Simulation summary

At the r2SCAN on r2SCAN+rVV10 geometries level, a free-standing (111) film of 3 cation layers cut from polar orthorhombic (Pca21) ZrO2 (polar axis c, with 4 H2O taken up on each face and 1 × (H⁺ taken off on the positive face and H⁺ added on the negative face) per 46 Å² cell) (remark: not checked against measurements; some molecules are loosely bound and turn easily; sensitive to the arrangement of H) shows a vacuum level (VL) offset of the +P face with respect to the −P face of 0.72 eV.
According to harmonic transition-state theory on optB88-vdW//rev-vdW-DF2, the reaction Hf(MeCp)2(NH2)* → Hf(MeCp)2(NH)* + H* on Hf/N-terminated HfN(100) (remark: the same calculation in rev-vdW-DF2 missed its lab check on barriers) has a log10(k_1/s⁻¹), forward step, T = 200 °C of 0.5, a log10(k_1/s⁻¹), forward step, T = 300 °C of 2.7 and a log10(k_1/s⁻¹), forward step, T = 400 °C of 4.3.
At the harmonic transition-state theory on rev-vdW-DF2 level, CH3OH* → CH3* + OH* on ruthenium(10-15) with a preadsorbed chd layer of 1.2 molecules per nm² (1.69 nm² cell, chd: 1,3-cyclohexadiene) (remark: this method missed its lab check on clean surfaces' barriers) shows a log10(k_1/s⁻¹), forward step, T = 200 °C of -0.8, a log10(k_1/s⁻¹), forward step, T = 300 °C of 1.7, a log10(k_1/s⁻¹), forward step, T = 400 °C of 3.5, a log10 of the reverse rate coefficient in s⁻¹ per surface site at 300 °C, for unit coverages of the reacting species of -9.8 and a log10 of the reactive sticking coefficient at 300 °C, neglecting site blocking by the layer of -7.8.
According to hybrid DFT (HSE06), a S–Al defect pair (S_Ge–Al_Ge) in diamond-cubic Ge in Fd-3m (at the measured lattice, charge 0, spin 1/2, about C3v symmetry, nucleus: Ge with 4 Ge at 2.45 Å, 6.1 Å from the atom with the most spin, mean of 6 alike) (remark: the cell is far too small for this state; sensitive to the k-mesh; the isotropic part lacks core polarization) has a principal HFCC A(⁷³Ge), smallest in magnitude of -16.1 MHz, an intermediate-magnitude principal value of the ⁷³Ge hyperfine tensor of -16.4 MHz and a ⁷³Ge principal hyperfine coupling constant (largest in magnitude) of -17.5 MHz.
At the r2SCAN-D4//ωB97X-D3(BJ) level, the gas-phase dissociative electron attachment e⁻ + Pd(NH2)(acac) → Pd(NH2) + acac⁻ (acac: acetylacetonato) (remark: not checked against measurements) shows a thermochemical threshold E_th(0 K) of 0.49 eV.
According to HISS, a Si dangling bond (backed by three N) with added O near the interface of Si3N4 on the polar faces of Al0.25Ga0.75N (1.0 Å into the amorphous Si3N4 from interface 2, the N face, (000-1), of Al0.25Ga0.75N against Si3N4) (remark: one site in one model; the site was built around H, so may be tight; a lower structure may be missing; the passivant also bonds to other atoms; its rebonding leaves an atom further out short of a bond; not checked against measurements) has a passivation energy ΔE_pass w.r.t. molecular O2 at E_F − E_VBM = E_g/2 in Al0.25Ga0.75N (< 0 if exothermic) of -2.95 eV and a passivation reaction energy (negative if exothermic) from H2O, releasing H2 (Fermi level at mid-gap of Al0.25Ga0.75N) of -0.19 eV.
According to RPBE on r2SCAN geometries, vacancy-assisted Fe migration in VN in P-6m2 (on N's site, paired with a vacancy of N) (remark: not checked against measurements; an upper bound; activation energies built on it missed their lab check) has an in-plane migration barrier, (001) plane of 3.18 eV, an upper-bound activation energy for migration in three dimensions of 3.98 eV and a peak energy of the highest impurity–vacancy exchange step, measured from the most strongly bound impurity–vacancy pair of 2.75 eV.
According to TASK on r2SCAN geometries, GaAs (space group F-43m) doped with Tl to 1.4×10²¹ cm⁻³ (6.25% substitution of Ga) (periodic array of neutral dopants, at the undoped r2SCAN lattice, no spin-orbit coupling) (remark: not checked against measurements) has a calculated bandgap of the undoped material of 1.537 eV and a calculated energy gap between the highest occupied and lowest unoccupied bands of the doped cell on the k-point mesh of 1.430 eV.
At the r2SCAN+rVV10//rev-vdW-DF2 level, the splitting of adsorbed AlCl3 into adsorbed AlCl2 and one chlorine adatom on Al-terminated RuAl(100) with aluminum predeposited at an areal density of 14.9 atoms/nm² (1.07 nm² cell) (remark: the same calculation in rev-vdW-DF2 missed its lab check on clean surfaces' barriers; the layer is metastable) shows an intrinsic activation energy of the surface step, from the adsorbed reactant of 0.45 eV and an apparent activation energy relative to the gas-phase reactant of -1.28 eV.
At the rev-vdW-DF2 level, the band of the Ga-N stretch of NH2 bonded to Ga (mixed with the torsion of NH2 bonded to Ga; 11 modes per cell) on GaN(0001), with NH2 on three in four of the top Ga atoms and NH3 on the rest (1.0 nm² cell) (remark: not checked against measurements; the slab has an unscreened polarization field) shows an out-of-plane IR intensity per cell of 99 km/mol.
According to DFT (r2SCAN), an O atom (bonded to 3 In and 1 Ga; 2.88 Å from the defect) at interstitial H (charge -1; as H on metal; nearest metals Ga at 1.8 Å, In at 1.9 Å, Zn at 3.0 Å, In at 3.4 Å and In at 3.4 Å) in amorphous mixed oxide of indium, gallium and zinc in the atomic proportions 3:1:1 (remark: such values missed their lab check; a learned potential made the glass; usually not the lowest form at this charge) has an oxygen-17 quadrupolar coupling C_Q of -1.72 MHz and an asymmetry parameter η of the electric field gradient tensor of 0.38.
At the r2SCAN+rVV10 on r2SCAN geometries level, the recoil ejection of HfF from the surface of initially bare amorphous HfO2 surface modified by 0.8 added HF per nm² (kick along the outward normal to the group HfF as a whole, which has 5 Hf-O bonds to the surface and whose Hf lies 2.00 Å below the highest atom, 1.19 nm² cell at 0 K) (remark: not checked against measurements; a learned potential made the glass) shows an unrelaxed removal energy of neutral HfF (all atoms fixed) of 19.62 eV.
According to PBEsol ΔSCF on r2SCAN+rVV10 geometries, a surface As atom (bonded to 3 Ga, and to C of the adsorbate; 0.4 Å below the adsorbate-free surface's top heavy atom) beside intact adsorbed hexafluoroacetylacetone (enol) on bare GaAs (110) substrate (coverage 0.74 per nm²) (remark: its lab check passed, but had no case like this) has an As 3d5/2 binding energy shift relative to the substrate peak of 0.49 eV.
At the RPBE level, GaSb in F-43m (in tension along [110], other stresses relaxed) (remark: not checked against measurements) shows an engineering tensile strain at peak stress of 22.5 %.
According to ωB97X-D3(BJ), the first-order saddle point on the gas-phase ligand-exchange pathway from SiH2I2 + SiCl4 to SiHClI2 + SiHCl3 (singlet path) has an imaginary frequency ν‡ (absolute value) of 135 cm-1, an interatomic distance of the additional Si···Si contact between the reactants of 2.98 Å, a silicon–silicon Mayer bond order for the additional bond joining the two reactants of 0.13 and a q_Hirshfeld (first reactant fragment) of -0.02 e.
At the HSE06 on r2SCAN geometries level, an O atom (bonded to 2 Ga and 1 Zn; 3.05 Å from the defect) at interstitial H (charge -1; as H on metal; nearest metals Ga at 1.6 Å, Zn at 1.8 Å, Zn at 3.0 Å, Ga at 3.4 Å and Ga at 3.4 Å) in amorphous GaZnO_x (Ga/Zn = 2/1) (remark: such values missed their lab check; a learned potential made the glass; usually not the lowest form at this charge) shows an oxygen-17 quadrupolar coupling C_Q of 5.22 MHz.